Computed values

With PBEsol, we obtain for WCo<sub>5</sub> (P-62m, hexagonal) a magnetization M of 0.61 Bohr magnetons per atom.